First-principles data

Ge dangling bond (backed by three O) with added NH2 near the interface of GeO2 on Ge(001), 3.6 Å from interface 2 on the amorphous GeO2 side / DFT-r2SCAN (remark: one site in one model; this method missed its lab check) / N-H bond length (charge state 0) 1.020 Å / harmonic N-H stretch wavenumber (charge state 0) 3438 cm-1 / anharmonic N-H stretch wavenumber (charge state 0) 3278 cm-1 / harmonic N-D stretch wavenumber (charge state 0) 2512 cm-1 / anharmonic N-D stretch wavenumber (charge state 0) 2427 cm-1
O vacancy with added NH near the interface of SiO2 on Si(001) (model 2), 1.4 Å from interface 1 on the amorphous SiO2 side / DFT-r2SCAN (remark: one site in one model; this method missed its lab check) / N-H bond length (charge state 0) 1.019 Å / harmonic N-H stretch wavenumber (charge state 0) 3453 cm-1 / anharmonic N-H stretch wavenumber (charge state 0) 3303 cm-1 / harmonic N-D stretch wavenumber (charge state 0) 2523 cm-1 / anharmonic N-D stretch wavenumber (charge state 0) 2442 cm-1
H-decorated N dangling bond with two Si neighbours near the interface of Si3N4 on the polar surfaces of GaN, 3.4 Å deep in a-Si3N4 on N-face GaN (000-1), interface 2 / DFT-r2SCAN (remark: one site in one model; this method missed its lab check) / N-H bond length (charge state 0) 1.029 Å / harmonic N-H stretch wavenumber (charge state 0) 3163 cm-1 / anharmonic N-H stretch wavenumber (charge state 0) 2902 cm-1 / harmonic N-D stretch wavenumber (charge state 0) 2311 cm-1 / anharmonic N-D stretch wavenumber (charge state 0) 2173 cm-1
O on N's site with added H near the interface of Al2O3 on Al0.25Ga0.75N(0001), 3.6 Å into the Al0.25Ga0.75N from interface 1, the Ga face, (0001), of Al0.25Ga0.75N against Al2O3 / DFT-r2SCAN (remark: one site in one model; this method missed its lab check) / N-H bond length (charge state +2) 1.011 Å / harmonic N-H stretch wavenumber (charge state +2) 3533 cm-1 / anharmonic N-H stretch wavenumber (charge state +2) 3393 cm-1 / harmonic N-D stretch wavenumber (charge state +2) 2581 cm-1 / anharmonic N-D stretch wavenumber (charge state +2) 2506 cm-1